First-principles data

CSiTiV (space group Pmm2, No. 25) / r2SCAN meta-GGA / mean density of states in a window of roughly ±0.4 eV centred on E_F: 0.586 states/eV per atom
cesium dibromoiodide (space group R-3m, No. 166), (11-20) slab, 16.1 Å thick film / WC / IP: 5.86 eV
MgZr4Cu intermetallic (space group P4/mmm, No. 123), neutral Cu vacancy, periodic cell with 24 atoms / GGA-PBEsol / mean density of states in a window of roughly ±0.4 eV centred on E_F: 0.836 states/eV per atom
hafnium palladium arsenide (HfPdAs) (space group P-62m, No. 189), (10-10) slab, 23.0 Å thick film / HSE06 hybrid DFT / workfunction: 3.95 eV
indium gallium telluride (InGa2Te3) (space group C2/m, No. 12), two-dimensional crystal, number of layers: 1 / rev-vdW-DF2 / electron affinity (EA): 3.96 eV
HfNbSn2S8 (space group P3m1), Te substituting for S (site 7 of 8), 1 in 24 / r2SCAN-L (remark: doubtful: it includes the strain energy of another functional's geometry) / substitution energy: 0.98 eV
IrB, (11-20) film, about 14 Å thick, with Ni for the outermost Ir / vdW-DF2 / calculated band gap: 0.00 eV
Pd9PtAl4 intermetallic (space group P1, No. 1), long dopant–dopant distance / r2SCAN meta-GGA / mean density of states in a window of roughly ±0.4 eV centred on E_F: 0.342 states/eV per atom
Ni9Si2Sb (space group P4/mmm), Co substituting for Ni (site 2 of 4), 11.1% Co / HSE06 hybrid DFT / mean density of states in a window of roughly ±0.4 eV centred on E_F: 0.350 states/eV per atom
tricalcium aluminate (space group I4/mmm, No. 139), (101) slab, 10.8 Å thick film / WC / electron affinity (EA): 1.97 eV
HfZr2Rh2NiAl3 (space group Cm), neutral Hf-on-Rh antisite, 27-atom cell, from the pure elements / GAM (remark: doubtful: it includes the strain energy of another functional's geometry) / formation energy: 3.40 eV
GeRuSi (space group P4/nmm, No. 129), (001) slab, 5.4 Å thick film / DFT-LDA / workfunction: 5.02 eV
iridium cobalt lead oxide (IrCoPbO6) (space group P-31m, No. 162) / HSE06 hybrid DFT / calculated band gap: 0.00 eV
AsIn5P2Sb2 (space group Imm2, No. 44) / r2SCAN meta-GGA / E_form: -0.30 eV atom⁻¹
WCo2Ni intermetallic (space group I4/mmm, No. 139), (100) slab, 5.4 Å thick film / r2SCAN+rVV10 / γ_surf: 3.80 J m⁻²
C2Hf2N3Ti3 (space group Imm2, No. 44) / r2SCAN meta-GGA / a-axis length: 3.135 angstrom / b lattice parameter: 4.375 angstrom / lattice parameter c: 15.64 angstrom
TaMo intermetallic (space group P4mm, No. 99), neutral interstitial N atom, Ta-rich limit, 24-atom supercell / WC (remark: doubtful: it includes the strain energy of another functional's geometry) / formation energy: -2.52 eV
AgFeF4 (space group Cmcm), Ru substituting for Fe, 1 in 6 / r2SCAN meta-GGA (remark: not the ground state) / net spin magnetic moment per cell: 26 Bohr magnetons / largest local magnetic moment (spin contribution): 4.140 Bohr magnetons
zinc-blende ZnS (space group F-43m), Si substituting for S, 1 in 16 / BEEF-vdW / substitution energy: 4.63 eV
Au2Cu3 intermetallic (space group R-3m, No. 166), neutral Au vacancy, Cu-rich limit, 35-atom supercell / MACE-MPA-0 (machine-learned potential) / formation energy: 1.33 eV
PtZn3 intermetallic (space group Pmmn, No. 59), (100) slab, 4.4 Å thick film / r2SCAN+SOC (remark: doubtful: it includes the strain energy of another functional's geometry) / γ_surf: 1.10 J m⁻²
copper lead fluoride (CuPbF6) (space group P-1, No. 2), neutral Pb vacancy, periodic cell with 32 atoms / HSE06 hybrid DFT (remark: doubtful) / calculated maximum bandgap in the neighbourhood of the Fermi energy: 1.355 eV
Ti4RuFe3 intermetallic (space group P4/mmm, No. 123) / r2SCAN+rVV10 / E_form: -0.39 eV atom⁻¹
silicon arsenide, two-dimensional crystal / HSE06 hybrid DFT / calculated maximum bandgap in the neighbourhood of the Fermi energy: 2.471 eV / calculated occupied-unoccupied gap: 2.471 eV